Crystal & Space group & Theory & Sc-site bond length averaged over the 8 nearest neighbours [angstrom] \\
\hline
LaScNb2O8 & C2 & GGA-PBE & 2.312 \\